Calculated properties

Calculations on the reaction CH3C(CH)(CH3)NH2* → CH3C(C)(CH3)NH2* + H* on W(110) with RPBE//rev-vdW-DF2 yield an E_a from the adsorbed reactant of 0.25 eV.

With HSE06-D3(BJ)//r2SCAN+rVV10, we obtain for the reaction O-SiMe3* + Ti(OiPr)4 → O-Ti(OiPr)3* + SiMe3(OiPr) (inhibitor's displacement; following O-H* + SiMe3(NMe2) → O-SiMe3* + HNMe2; the grafted Si is bonded to one O of the surface) on α-cristobalite SiO2(101) with single silanols (one OH per surface Si) at 4.9 per nm² (surface supercell of 1.63 nm²) (remark: not checked against measurements) an E_ads of the unreacted molecule (negative = bound) of -1.53 eV, an energy of reaction between isolated reactants and isolated products of -0.52 eV, a reaction energy from separated reactants to separated products, best site found of -0.73 eV, a reaction energy to the adsorbed product state, referenced to the separated reactants, before desorption of -0.88 eV and a desorption energy of the gaseous product of 0.37 eV.

With DFT (LDA), we obtain for polar orthorhombic (Pca21) Hf0.5Zr0.5O2 with Zn on 3.12% of the cation sites and compensating vacancies on 1.56% of the O sites ((001) film at 0% biaxial strain, one quasi-random Zr16Hf15ZnO63 cell, lowest unconstrained path found for polarization reversal in 32 formula units) (remark: not checked against measurements; the path passes a structure below both polar states) a transition-state energy for polarization switching, relative to the initial polar state of 34.6 meV per formula unit.

Calculations on an extra Al atom in amorphous GeS2 (charge +3, mean over cells' lowest sites) with DFT (r2SCAN) (remark: this method missed its lab check; a learned potential made the glass; charge or spin leaves the guest in some cells; the guest binds to a flaw of the glass in some cells) yield a first-neighbour distance of the Al atom of 2.20 angstrom.

With hybrid DFT (HSE06), we obtain for an In substitutional on Sn in rutile SnO2 (charge 0, spin 1/2, about Cs symmetry, nucleus: Sn with 6 O at 1.99 to 2.15 Å, 2.15 Å from the atom with the most spin) a Voronoi atomic spin population ρ of -0.006 electrons, a s contribution to the site's PAW-sphere spin magnetisation of -0.003 electrons, a local p-channel spin population (PAW-sphere projection) of -0.006 electrons, a d-projected spin magnetization within the atom's PAW sphere of -0.003 electrons and a f component of the site's PAW-sphere spin magnetisation of 0.001 electrons.

Calculations on the etch step ClF3(g) → ClF2 (on 1 O) + F (on 1 Ge) (ClF3 breaking its Cl-F bond) on clean (110) face of GeO2 in the tetragonal rutile structure (in-plane cell area of 1.07 nm²) with r2SCAN+rVV10 (remark: sensitive to the slab's thickness) yield a ΔZPE for reactant adsorption of 0.04 eV and a ZPE(product) − ZPE(separated reactants) of 0.04 eV.

Calculations on a near-interfacial As vacancy in the HfO2/GaAs(001) heterostructure (Ga-terminated substrate) (4.7 Å into the GaAs from interface 1, the upper cation-terminated (001) face of GaAs against HfO2, at a site bonded to 4 Ga, Fermi level at the VBM of GaAs, against grey As) with hybrid DFT (HSE06) (remark: one site in one model; the defect moves or rebonds away from this site; not converged with the cell's size; not checked against measurements) yield an E_form(q = -2) of 5.58 eV.

Calculations on W-O bond breaking by H3PO4(aq) in WO3 modeled as a WO2(OH)-OWO2OH cluster (1 M etchant, 4 more waters treated explicitly, bond from the metal to the incoming group forms first) with r2SCAN-D4/SMD//B3LYP-D4 (remark: this method missed its lab check; B3LYP-D4 and ωB97M-V disagree, so the saddle may be misplaced; the metal has fewer neighbors than in many solids, so may react far more easily than its film; the metal may hold too few waters; ωB97M-V's barriers on metals are below measured ones; forms with a further bridge, which can be much lower, were left out) yield a Gibbs energy of activation at 25 °C taken as the largest increase from the reactants or any preceding minimum of 46.7 kJ mol⁻¹ and a decadic logarithm of the Eyring–Polanyi rate per bond in s⁻¹ at 25 °C with etchant at 1 mol dm⁻³ of 4.6.

Calculations on HF2⁻ attack on a TaO(OH)2-OTaO(OH)2 cluster representing Ta2O5 with Ta–O bond rupture in aqueous medium (pathway other than the lowest located, new ligand first coordinates at the metal center, 2 additional waters treated explicitly, 1 molar etchant) with r2SCAN-D4/SMD//B3LYP-D4 (remark: this method missed its lab check; the vibrations don't confirm a saddle; the metal has fewer neighbors than in many solids, so may react far more easily than its film; the metal may hold too few waters; ωB97M-V's barriers on metals are below measured ones; forms with a further bridge, which can be much lower, were left out) yield a Gibbs energy of activation at 25 °C taken as the largest increase from the reactants or any preceding minimum of 60.1 kJ mol⁻¹.

Calculations on an In atom (bonded to 6 O at 2.10 to 2.28 Å) (the lower in coupling of 2 such) in a-In2O3 (quenched structure 7, no defects) with r2SCAN with semicore states (remark: such values missed their lab check, which had only other elements; a learned potential made the glass) yield a ¹¹⁵In nuclear quadrupole coupling constant (C_Q) of -155 MHz.

With harmonic transition-state theory on optB88-vdW//rev-vdW-DF2, we obtain for the reaction Ru(dmpd)2* + O* → Ru(CH3C(CH)CHC(CH2)CH3)(dmpd)* + OH* on Ru(0001) precovered with 7.5 O per nm² (1.59 nm² cell, dmpd: 2,4-dimethylpentadienyl) (remark: the same calculation in rev-vdW-DF2 missed its lab check on clean surfaces' barriers; may be too fast, as any rise to the separated fragments isn't counted) a log10 of the forward rate coefficient in s⁻¹ per surface site at 200 °C, for unit coverages of the reactants of 1.2, a log10 of the forward rate coefficient in s⁻¹ per surface site at 300 °C, for unit coverages of the reactants of 3.3 and a log10 of the forward rate coefficient in s⁻¹ per surface site at 400 °C, for unit coverages of the reactants of 4.8.

With DFT-PBEsol, we obtain for an ordered alloy with gold at a site fraction x = 1/16 on the copper sublattice of Cu in Fm-3m (Cu15Au, no net charge, symmetry Im-3m, stretched along [110], other stresses zero) a true stress at 1% tensile strain of 1.39 GPa, a true stress at 2.5% tensile strain of 3.06 GPa, a true stress at 5% tensile strain of 4.65 GPa, a true stress at 6.2% tensile strain of 5.03 GPa, a true stress at 7.5% tensile strain of 5.08 GPa and a true stress at 8.8% tensile strain of 4.96 GPa.

With rev-vdW-DF2, we obtain for an adlayer of SiH on Ir(100) (1.19 nm² cell) (remark: a forced packing, past saturation) a Φ(θ = 14.3 nm⁻²) of 3.88 eV.

With RPBE on r2SCAN geometries, we obtain for a Ge substitutional on Ir in IrSi in Pnma (chemical-potential range limited by precipitation of the pure elements or by vacancies forming spontaneously, without other compounds as competing phases) (remark: not checked against measurements) a heat of solution of bulk germanium at the Ir-rich limit of 1.95 eV and a heat of solution of bulk germanium at the Si-rich limit of 0.62 eV.

Calculations on the band of the symmetric N-H stretch of NH2 bonded to Hf and Si (one mode per cell) at the reacting site after the step N-H* + Hf(NEtMe)4 → N-Hf(NEtMe)3* + HNEtMe on Si(100)-(2×1), with one NH2 and one H on each dimer, and every NH2 on the same side of the row (1.2 nm² cell) with rev-vdW-DF2 (remark: not checked against measurements; the product may have lower forms) yield an infrared intensity I_⊥ (per cell, field perpendicular to the surface plane) of 0.4 km/mol.

Calculations on the solution-phase equilibrium [TeO2(OH)]⁻ ⇄ [TeO3]²⁻ + H⁺ (solvent: water) with DLPNO-CCSD(T)/CBS//B3LYP-D4 plus ωB97M-V/SMD solvation with no outer waters and a literature proton hydration energy (remark: the same calculation in ωB97M-V/SMD missed its lab check; the method's mean absolute error on like measurements is 4.4 log units) yield a −log K_a at 25 °C of 17.9.

Calculations on a Hg substitutional in C in Fd-3m (charge state -2) with DFT (r2SCAN) (remark: such values missed their lab check; one k-point can split like atoms by about 0.3 eV) yield a carbon 1s initial-state chemical shift in binding energy, referenced to the perfect lattice and averaged over the 3 atoms in the lower-valued of 2 distinct sets lying 1.9 Å from the centre of the defect of -3.93 eV, a C 1s BE shift vs. defect-free bulk in the initial-state approximation (single atom 1.9 Å from the defect centre, higher-valued of 2 environments at this distance) of -3.85 eV and a C 1s ΔBE (initial state, defective minus perfect crystal, 11-atom average at 2.6 Å from the defect center) of -1.63 eV.

Calculations on an N atom (in C6H18N3Sn; bonded to 2 C and Sn) of reacted Sn(NMe2)4 (split into C6H18N3Sn (on Ta) and C2H6N (on Ta)) on distorted, bare (100) slab of cubic TaN (adsorbed at a surface density of 0.65 × 10¹⁴ per cm²) with PBEsol ΔSCF on r2SCAN+rVV10 geometries (remark: not checked against measurements; the thin slab distorts; the surface is metastable, as it has a lower form; the slab is probably too thin, so it may be 0.4 eV off; other products may be lower; the hole is probably overscreened in this small cell) yield a vacuum-referenced N 1s binding-energy shift (using the adsorbate-free surface work function) relative to N bonded to 2 C and Sn in gaseous Sn(NMe2)4 of -1.19 eV.

With hybrid DFT (HSE06), we obtain for Rh on Ga's site in wurtzite GaN in P63mc (charge +1, spin 1/2, about C1 symmetry, nucleus: Ga with 4 N at 1.94 to 1.99 Å, 3.24 Å from the atom with the most spin) (remark: the isotropic part lacks core polarization) a principal value of A(⁶⁹Ga) closest to zero of 23.0 MHz, a middle principal value of A(⁶⁹Ga) by magnitude of 23.6 MHz and a principal value of A(⁶⁹Ga) with the greatest magnitude of 30.5 MHz.

With DFT-PBEsol, we obtain for NbC in Fm-3m (in shear on (110) along [1-10], other stresses relaxed) a true shear stress τ at γ = 1.4% of 4.14 GPa, a true shear stress τ at γ = 3.5% of 10.2 GPa and a true shear stress τ at γ = 7% of 19.6 GPa.

With PBEsol on HSE06 geometries, we obtain for a complex of a N substitutional on O and a F substitutional on O in monoclinic ZrO2 (charge -1, spin 1/2, on the O site with 4 Zr at a mean 2.21 Å and the O site with 3 Zr at a mean 2.09 Å, about C1 symmetry, nucleus: F with 3 Zr at 2.18 to 2.31 Å, part of the defect, 2.18 Å from the atom with the most spin) a Voronoi atomic spin population ρ of 0.009 electrons.

With RPBE-D3//r2SCAN+rVV10, we obtain for OH adsorbed on a β-Si3N4(10-10) surface terminated with 4.5 NH2 nm⁻² and 4.5 NH nm⁻² (molecular adsorbate, areal density 0.76 nm⁻²) (remark: not checked against measurements; at best metastable, as a reacted form is lower in r2SCAN+rVV10; a bond of the surface opens) an E_ads (negative for stable adsorption) of -1.26 eV.

With RPBE//rev-vdW-DF2, we obtain for the reaction Ru(Me-amd)2(CO)2(g) + Al(C2H5)3(g) → RuAl(s) + 5 C2H4(g) + 4 HCN(g) + 2 CO(g) + 9/2 H2(g) (Me-amd: N,N'-dimethylacetamidinate) (remark: this method missed its lab check, putting depositions too far uphill) a ZPE-uncorrected reaction energy (electronic energies only) of 8.90 eV, a ΔG at 200 °C with each gas at 1 bar of -1.75 eV, a ΔG at 300 °C with each gas at 1 bar of -3.63 eV and a ΔG at 400 °C with each gas at 1 bar of -5.49 eV.

Calculations on a Re substitutional on Be in wurtzite BeO in P63mc with DFT (r2SCAN) (remark: the spin is unsure) yield an unpaired electron number in the q = -3 state of 2, an unpaired electron number in the q = -4 state of 1, an unpaired electron number in the q = -5 state of 0.0, a local magnetic moment on the Re atom in charge state +4, within its PAW sphere of 0.78 Bohr magnetons, a local magnetic moment on the Re atom in charge state +3, within its PAW sphere of 1.60 Bohr magnetons and a local magnetic moment on the Re atom in charge state +2, within its PAW sphere of 0.83 Bohr magnetons.